First-principles data

AgCd3GaS5 in P1 was studied in r2SCAN+rVV10, where its K0 equals 65 GPa.
trigonal Ta2VC3 in P-3m1 was studied in r2SCAN meta-GGA, where its K0 equals 298 GPa.
Ni2SiO4 in Fd-3m was studied in r2SCAN+U, where its K0 equals 224 GPa. Experimentally, it has a bulk modulus of 214 GPa (spinel (γ), 298 K, isothermal, K0' set to 4.0, X-ray diffraction).
tetragonal Pd5TlSi in P4/mmm was studied in r2SCAN meta-GGA, where its K0 equals 158 GPa.
Within r2SCAN meta-GGA, BaPd2Ga3 in P6/mmm is found to have a K0 of 84 GPa.
Within r2SCAN meta-GGA, rhombohedral Zr6CO in R32 is found to have a K0 of 130 GPa.
Within r2SCAN+rVV10, orthorhombic RbAuSe in Cmcm is found to have a K0 of 19 GPa.
Within r2SCAN meta-GGA, hexagonal FeTa3S6 in P6322 is found to have a K0 of 88 GPa.
Within DFT (PBEsol), tetragonal Ca3Ga2O6 in I4/mmm is found to have a K0 of 135 GPa.
Within r2SCAN+D4, orthorhombic VSe5 in Cmcm is found to have a K0 of 30 GPa.
Within r2SCAN meta-GGA, MgZnSn2O6 in R3 is found to have a K0 of 164 GPa.
trigonal RhAuSn2 in P-3m1 was studied in r2SCAN meta-GGA, where its K0 equals 119 GPa.
monoclinic Ta3Te4S2 in C2/m was studied in r2SCAN+rVV10, where its K0 equals 34 GPa.
Within DFT (PBEsol), hexagonal ScCoSi in P-62m is found to have a K0 of 153 GPa.
rhombohedral Ca4PtO6 in R-3c was studied in r2SCAN meta-GGA, where its K0 equals 120 GPa.
Within r2SCAN+rVV10, rhombohedral PbGe2I6 in R-3m is found to have a K0 of 17 GPa.